Calculated properties

According to DFT (PBE), Mg₁₄SiBi [No. 38] (under biaxial strain of -1.5% in the (001) plane) has a density of states within about 0.4 eV of the Fermi energy of 0.414 states/eV per atom, a strain energy of 2.381 meV/atom and an average of the two in-plane principal stresses (tension taken as positive) of -0.890 GPa.
At the DFT (LDA) level, NiAgGa₂ [No. 38] shows a density of states within about 0.2 eV of the Fermi energy of 0.423 states/eV per atom and a Fermi velocity averaged over the Fermi surface of 6.928 10⁵ m/s.